{"compound": "bare Cu(111) versus methylated amorphous SiO2 (a model of SiOCH), with 2.8 Si-CH3 and 1.4 OH per nm²", "system": "initial uptake of HfCl4 after the inhibitor (dimethylamino)trimethylsilane (100 Pa; a full layer wherever it stays), precursor at 10 Pa", "method": "transition-state theory on r²SCAN+rVV10 (no better than guessing on published processes)", "remark": "this method missed its lab check on sticking probabilities; first steps on ideal surfaces, not a film's selectivity; one patch of a glass that a learned potential made; the limits are for a further step that takes 1 s or no time; the slab may have a lower form; this approach missed its lab check on selectivity", "lower limit of log10 of the uptake-rate ratio Cu(111)/SiOCH at 150 °C": 3.3, "lower limit of log10 of the uptake-rate ratio Cu(111)/SiOCH at 250 °C": 0.3, "lower limit of log10 of the uptake-rate ratio Cu(111)/SiOCH at 350 °C": -1.7, "upper end of the range of log10(rate on Cu(111) / rate on SiOCH) for uptake at 150 °C": 6.3, "upper end of the range of log10(rate on Cu(111) / rate on SiOCH) for uptake at 250 °C": 5.8, "upper end of the range of log10(rate on Cu(111) / rate on SiOCH) for uptake at 350 °C": 5.5}